DFT results

formula, symmetry, functional, result
Mg3Rh2Cu3, Pmmm, DFT (r2SCAN), resistivity times mean free path along worst axis 31.0 ×10⁻¹⁶ Ω m²
LaYGa2Al2, P-3m1, DFT (r2SCAN), resistivity times mean free path along worst axis 22.4 ×10⁻¹⁶ Ω m²
YNi5P3, Cmcm, DFT (r2SCAN), resistivity times mean free path along worst axis 22.2 ×10⁻¹⁶ Ω m²
BaCa2LaCu, P4/mmm, DFT (r2SCAN), resistivity times mean free path along worst axis 32.9 ×10⁻¹⁶ Ω m²
Sr2Pd5Ga4, Fmmm, DFT (r2SCAN), resistivity times mean free path along worst axis 30.7 ×10⁻¹⁶ Ω m²
HfPoS, P3m1, r²SCAN+rVV10, resistivity times mean free path along worst axis 478 ×10⁻¹⁶ Ω m²
YbOsO3, Cmcm, DFT (r2SCAN), resistivity times mean free path along worst axis 395 ×10⁻¹⁶ Ω m²; spin polarisation of current 8 %
Sc6PdP2Se3, C2/m, DFT (r2SCAN), resistivity times mean free path along worst axis 31.8 ×10⁻¹⁶ Ω m²
HfTiZn4, Pmmm, DFT (r2SCAN), resistivity times mean free path along worst axis 28.4 ×10⁻¹⁶ Ω m²
HfFeAl, Imma, DFT (r2SCAN), resistivity times mean free path along worst axis 22.1 ×10⁻¹⁶ Ω m²; spin polarisation of current 16 %
Y4SiPTe2, P2/m, r²SCAN+rVV10, resistivity times mean free path along worst axis 37.4 ×10⁻¹⁶ Ω m²
La4IrPd, P21/m, DFT (r2SCAN), resistivity times mean free path along worst axis 22.1 ×10⁻¹⁶ Ω m²
Ti2IrB2, P4/mbm, DFT (r2SCAN), resistivity times mean free path along worst axis 21.7 ×10⁻¹⁶ Ω m²
Ag2Ga3, C2/c, DFT (r2SCAN), resistivity times mean free path along worst axis 15.6 ×10⁻¹⁶ Ω m²
Sc3Ni4Zn4, Immm, DFT (r2SCAN), resistivity times mean free path along worst axis 24.3 ×10⁻¹⁶ Ω m²
MnFe2, C2/m, DFT (r2SCAN), resistivity times mean free path along worst axis 38.8 ×10⁻¹⁶ Ω m²
MgRhSn, P-62m, DFT (r2SCAN), resistivity times mean free path along worst axis 16.0 ×10⁻¹⁶ Ω m²
LaAu9In2, R-3m, DFT (r2SCAN), resistivity times mean free path along worst axis 19.5 ×10⁻¹⁶ Ω m²
ThRuHg, Cmcm, DFT (r2SCAN), resistivity times mean free path along worst axis 31.3 ×10⁻¹⁶ Ω m²
KCr2F12, P-1, r²SCAN+U+rVV10, resistivity times mean free path along worst axis 738 ×10⁻¹⁶ Ω m²; spin polarisation of current 100 %
BaMg3Pd2, Cmcm, DFT (r2SCAN), resistivity times mean free path along worst axis 26.6 ×10⁻¹⁶ Ω m²
Cr2TaO6, P-31m, r²SCAN+U, resistivity times mean free path along worst axis 34.0 ×10⁻¹⁶ Ω m²; spin polarisation of current 100 %
La3Ga4Al4, Immm, DFT (r2SCAN), resistivity times mean free path along worst axis 37.3 ×10⁻¹⁶ Ω m²
YCoZn, Pnma, DFT (r2SCAN), resistivity times mean free path along worst axis 32.3 ×10⁻¹⁶ Ω m²